First-principles data

crystal; symmetry; case; theory; remark; energy relative to the P4/mmm order [meV/atom]
GaSc3N4; No. 139; -; PET-OMat-S (machine-learned potential); -; 12.54
Sc2GaAlN4; No. 139; -; DFT (r2SCAN); doubtful: it includes the strain energy of another functional's geometry; -43.56
ScAlN2; No. 227; -; DFT (LDA); doubtful: it includes the strain energy of another functional's geometry; -105.1
CsSnI2Br perovskite; P4/mmm; Pmmm order; SevenNet-0+D3(BJ) (machine-learned potential); -; 0.000